compound	space group	theory	result	experimental value
MgGe8Te2	P-3m1	r2SCAN+rVV10	density 5.24 g/cm^3; E_compound − E_competing phases 54 meV/atom; cohesive energy per atom 3.72 eV/atom; DOS at the Fermi level 0.07 per eV per atom	-
FeB3	Pmm2	r2SCAN meta-GGA	density 5.07 g/cm^3; E_compound − E_competing phases 64 meV/atom; cohesive energy per atom 5.88 eV/atom; DOS at the Fermi level 0.16 per eV per atom	-
CsK3MgBr6	R-3c	r2SCAN+rVV10	density 3.37 g/cm^3; E_compound − E_competing phases 41 meV/atom; cohesive energy per atom 3.20 eV/atom	-
Th₇ZrN₈H₈	F4̄3m, no. 216	r2SCAN meta-GGA	density 9.02 g/cm^3; E_compound − E_competing phases 32 meV/atom; cohesive energy per atom 5.76 eV/atom	-
Li2V4O11	C2/m	r2SCAN+U+rVV10	density 2.49 g/cm^3; E_compound − E_competing phases 51 meV/atom	-
LaFe₃Si₂	P6₃/mmc, no. 194	r2SCAN meta-GGA	density 6.14 g/cm^3; E_compound − E_competing phases -41 meV/atom; cohesive energy per atom 5.00 eV/atom; DOS at the Fermi level 0.51 per eV per atom	-
NiSi₂ (nickel disilicide)	Fm3̄m, no. 225	r2SCAN meta-GGA	density 4.89 g/cm^3; E_compound − E_competing phases -29 meV/atom; cohesive energy per atom 5.01 eV/atom; DOS at the Fermi level 0.27 per eV per atom	density = 4.84 g/cm³ (C1 (CaF2 type))
MgSc₈SiS₁₀	P1̄, no. 2	r2SCAN meta-GGA	density 3.07 g/cm^3; E_compound − E_competing phases 30 meV/atom; cohesive energy per atom 5.41 eV/atom; DOS at the Fermi level 0.26 per eV per atom	-